Computed values

1. vacancy-compensated Sr-doped Pca2₁ Hf₀.₅Zr₀.₅O₂, Sr on 3.12% of cation sites and vacancies on 1.56% of O sites, epitaxial constraint: polar phase (111), biaxial strain +1%, orientation of lowest energy for this phase, 1 SQS, Zr₁₆Hf₁₅SrO₆₃: r²SCAN+rVV10 effective coordination number of Sr 6.3, mean bond length of Sr 2.448 Å, effective coordination number of Hf 6.7, mean bond length of Hf 2.134 Å, effective coordination number of Zr 6.6, mean bond length of Zr 2.148 Å
2. perovskite-phase SrZrO₃ with 2 neodymium substituted for strontium and 1 strontium vacancy for every 8 formula units, lowest-energy ordering sampled, stress-free Pm structure: r²SCAN+rVV10 (remark: not checked against measurements) effective coordination number of Sr 7.5, largest displacement of Sr from its ideal site 0.26 Å, mean bond length of Zr 2.095 Å, shortest bond of Zr 2.026 Å, effective coordination number of Zr 5.9, largest displacement of Zr from its ideal site 0.09 Å